Computed values

With OFR2, we obtain for MoNiGe in Pnma a N(E) within ~0.4 eV of EF of 0.705 states/eV per atom.

With MS-PBEl, we obtain for a Be-for-Ga substitution in CsCl-type CoGa (substituted fraction x = 1/16) (remark: doubtful: it includes the strain energy of another functional's geometry) a substitutional energy of -0.2 eV.

With MEAM (force field), we obtain for Fe2Al in No. 141 (remark: without LO-TO splitting) a highest phonon wavenumber at q = 0 (without LO–TO splitting) of 292 cm^-1.

Calculations on the (110) surface of Na2LiRhH6 in Fm-3m (10.2 Å film) with DFT-PBEsol yield a calculated minimum direct energy gap of 2.797 eV.

With DFT-r2SCAN, we obtain for Y2Pt3PdGa4 in No. 115 an a-axis lattice constant of 4.160 Å and a unit cell dimension c of 10.59 Å.

Calculations on a Sb-for-Bi substitution in Ag2SnBiTe4 in No. 10 (substituted fraction x = 1/4) with DFT-HSE06 yield a substitutional energy of 0.3 eV.

With DFT (LDA), we obtain for PbAtI in No. 8 an effective mass of electrons of 0.22 m0.

With r²SCAN+rVV10, we obtain for SiTe in No. 166 an a-axis lattice constant of 3.857 Å and a unit cell dimension c of 23.98 Å.

With optB88-vdW, we obtain for the (11-20) facet of AuSnAs in No. 156 (t_film = 5.9 Å) a work function Φ of 4.7 eV.

Calculations on Hf2PdCu2 in P4/mbm with DFT (LDA) yield a N(E) within ~0.2 eV of EF of 0.775 states/eV per atom.

With DFT-PBEsol, we obtain for MnPtGe in No. 187 a heat of formation of -0.3 eV atom⁻¹.

Calculations on a Hf-for-Zr substitution in ZrGe in No. 62 (substituted fraction x = 1/16) with PET-MAD-S 1.6 (machine-learned potential) yield a substitutional energy of 0.4 eV.

With DFT-r2SCAN, we obtain for Sb substituting for Mg in MgCoF5 in C2/c (1 in 8) (remark: not the ground state) a total magnetization of the cell of 31 μB and a maximum atom-resolved spin moment of 3.160 μB.

Calculations on the (11-20) facet of ordered In0.25Al0.75As0.75Sb0.25 in No. 160 (t_film = 8.4 Å) with DFT-HSE06 yield a calculated minimum direct energy gap of 1.941 eV.

Calculations on a neutral O interstitial in LaNiO6At in P312 (27-atom cell) with DFT-r2SCAN yield a total magnetization of the cell of 2 μB and a maximum atom-resolved spin moment of 0.141 μB.

With DFT (LDA), we obtain for a Cd-for-Pb substitution (next to 2 S, 1 Se and 3 Te) in ordered PbS0.375Se0.125Te0.5 in No. 166 (substituted fraction x = 1/16) a calculated largest spacing between adjacent energy levels near the Fermi level of 0.549 eV and a calculated occupied-unoccupied gap of 0.549 eV.

With DFT-r2SCAN, we obtain for the (101) facet of EuCo2P2 in No. 139 (t_film = 10.6 Å) a N(E) within ~0.2 eV of EF of 0.757 states/eV per atom, a spin polarization near the Fermi level of 50.54 % and a maximum atom-resolved spin moment of 6.867 μB.

With LAK, we obtain for Nb2TaVGe4Sb4 in No. 107 a N(E) within ~0.4 eV of EF of 0.242 states/eV per atom.

Calculations on Mg3S2Se in No. 71 with DFT-HSE06 yield a calculated VBM–CBM gap of 3.2 eV.

With r²SCAN+D4, we obtain for a free-standing 2D crystal of InGa5Te4S2 in No. 8 (3L) (remark: doubtful) an ionization potential (IP) of 5.4 eV.

With vdW-DF2, we obtain for ScZr2Zn6 in No. 191 (remark: doubtful: it includes the strain energy of another functional's geometry) a heat of formation of -0.2 eV atom⁻¹.

With DFT-PBEsol, we obtain for a neutral Y-on-Ba antisite (site 1 of 2) in Ba3Y2MoO9 in P-3m1 (30-atom cell, from the pure elements) a defect formation enthalpy ΔHf of 1.7 eV.

Calculations on the (110) facet of elpasolite K2NaCrF6 (t_film = 11.7 Å) with N12 yield an ionization potential (IP) of 4.7 eV.

Calculations on Fe3Al in No. 63 with DFT-PBEsol yield a cell volume per atom of 12 Å^3/atom.